According to DFT-r2SCAN, melt-quenched amorphous Hf0.7Si0.24Sr0.06O1.94 (remark: a learned potential made the glass) has a DC dielectric constant of 13.6.
At the r²SCAN+rVV10 level, non-crystalline tin-germanium-selenium (14 at.% Sn, 29 at.% Ge and 57 at.% Se) (remark: a learned potential made the glass) shows a density ρ of 4.887 g cm⁻³, a Young's modulus (Y) of 23.5 GPa, an average atomic coordination of 2.80, an avg. bond length of 2.530 Å and a formation energy E_f of -0.240 eV per atom.
According to r²SCAN+rVV10, non-crystalline Si35Zr3.5O30.8N30.8 (remark: a learned potential made the glass) has a density ρ of 2.949 g cm⁻³, a Young's modulus (Y) of 146 GPa, a mean cation coordination number of 4.14, an avg. bond length of 1.751 Å and a formation energy E_f of -1.96 eV per atom.
According to r²SCAN+rVV10, amorphous Ge41Si27Te32 (remark: a learned potential made the glass) has a density ρ of 4.782 g cm⁻³, a Young's modulus (Y) of 49.1 GPa, an average atomic coordination of 3.35, an avg. bond length of 2.524 Å and a formation energy E_f of 0.111 eV per atom.
At the r²SCAN+rVV10 level, non-crystalline germanium-antimony-selenium (12 at.% Ge, 12 at.% Sb and 76 at.% Se) (remark: a learned potential made the glass) shows a density ρ of 4.530 g cm⁻³, a Young's modulus (Y) of 14.8 GPa, an average atomic coordination of 2.40, an avg. bond length of 2.455 Å and a formation energy E_f of -0.0943 eV per atom.
According to DFT-r2SCAN, non-crystalline arsenic-tellurium-selenium (23 at.% As, 7 at.% Te and 70 at.% Se) (remark: a learned potential made the glass) has a DC dielectric constant of 13.3.
According to r²SCAN+rVV10, non-crystalline gallium-germanium-selenium (30 at.% Ga, 28 at.% Ge and 42 at.% Se) (remark: a learned potential made the glass) has a density ρ of 4.943 g cm⁻³, a Young's modulus (Y) of 49.0 GPa, an average atomic coordination of 3.46, an avg. bond length of 2.472 Å and a formation energy E_f of -0.314 eV per atom.
At the r²SCAN with HSE06's shift level, amorphous Sb19Ge18Se45Te18 (remark: a learned potential made the glass; this method failed a lab check: Tauc gap, between like materials) shows a computed Tauc gap of 1.26 eV.
According to r²SCAN+rVV10, non-crystalline Al22.9Y10.8Sr7.9O58.4 (remark: a learned potential made the glass) has a density ρ of 3.942 g cm⁻³, a Young's modulus (Y) of 102 GPa, a mean cation coordination number of 5.23, an avg. bond length of 2.143 Å and a formation energy E_f of -3.41 eV per atom.
According to r²SCAN with HSE06's shift, non-crystalline In21.9Sn9.4Zn4.7Al3.1O60.9 (remark: a learned potential made the glass) has a refractive index n at λ = 633 nm of 2.073.
According to r²SCAN+rVV10, non-crystalline Ta17.7Ba8.5Sc5.1Si2.7O65.9 (remark: a learned potential made the glass) has a density ρ of 6.360 g cm⁻³, a Young's modulus (Y) of 75.6 GPa, a mean cation coordination number of 6.21, an avg. bond length of 2.245 Å and a formation energy E_f of -3.25 eV per atom.
At the DFT-r2SCAN level, non-crystalline In20.5Sn9.7Si3.7Al3.4O62.7 (remark: a learned potential made the glass) shows a DC dielectric constant of 13.5.